Computed values

When Li on Ge's site in diamond-cubic Ge (Fd-3m) (charge -1, 2 unpaired electrons, no free-carrier scattering, 1e20 defects/cm³) is calculated with r2SCAN + T-matrix and Boltzmann transport (remark: this method missed its lab check on dopants that give free carriers; leaves out scattering by the defect's spin or reorientation; rough, as its electronic state depends on the k-points; rough, as an atom is too loosely held to be harmonic), the avg. phonon-defect scattering rate (ΔM only, f = 0.5 THz) is 0.0086 ns⁻¹, the avg. phonon-defect scattering rate (ΔM only, f = 1 THz) is 0.14 ns⁻¹, the avg. phonon-defect scattering rate (ΔM only, f = 1.5 THz) is 0.77 ns⁻¹, the avg. phonon-defect scattering rate (ΔM only, f = 2 THz) is 4.4 ns⁻¹, the avg. phonon-defect scattering rate (ΔM only, f = 3 THz) is 29 ns⁻¹ and the avg. phonon-defect scattering rate (ΔM only, f = 4 THz) is 45 ns⁻¹.